DFT results

* Cs₂AgBiBr₆ in P4/mmm, P4/mmm ordering, 33% unlike pairs: PBE energy relative to the Fm-3m order 52.44 meV/atom
* In₅GaN₆ in Pmm2: r2SCAN (remark: without LO-TO splitting) top optical phonon 628 cm-1
* TeO3 in R-3c, +3.38% shear strain between [0001] and [11-20]: r2SCAN energy relative to the unstrained cell 7.558 meV/atom, shear stress 6.207 GPa
* Ir₂Co₅Ni in C2/m, uniaxial strain ∥ [100]: -0.8%: PBEsol net moment 1.10 μB/atom
* Sr₂InTaO₆ in I4/m: LAK (remark: doubtful: it includes the strain energy of another functional's geometry) energy of formation -3.06 eV/atom
* ZrSi5C4Ge2 in R3: PBEsol volume 14.0 Å³/atom
* NbCl5 in Immm: PBE+D3(BJ) energy of formation -0.94 eV/atom; vs experimental value: NbCl5 (monoclinic, C2/m): formation enthalpy = -797.5 kJ/mol, or -1.378 eV/atom (298 K)
* SnCuO₂, two-dimensional (2D) nanosheet, +4.5% in-plane uniaxial strain perpendicular to the shortest lattice vector: PBE energy relative to the unstrained cell 8.122 meV/atom, uniaxial stress, positive in tension 1.846 N/m
* ZnSe in P4/nmm, +3% biaxial strain in the (001) plane: revPBE+D3(BJ) energy relative to the unstrained cell 6.368 meV/atom, mean in-plane stress, positive in tension 1.638 GPa
* In₆TeSe₃S₂, two-dimensional (2D) nanosheet: HSE06@PBE (remark: doubtful) ionization energy 6.57 eV
* Ru2GeSi in P4/mmm, -2% biaxial strain in the (110) plane: r2SCAN strain normal to the (110) plane 2.042 %
* ordered CdS₀.₅Se₀.₅ in P3m1, under biaxial strain of +0.8% in the (101̄0) plane: PBE lattice constant c 28.24 Å, density 4.955 g/cm³, mean distance to the nearest neighbour 2.610 Å, shortest distance from Cd to its first shell of neighbours 2.581 Å, longest distance from Cd to its first shell of neighbours 2.700 Å, strain normal to the (10-10) plane -0.837 %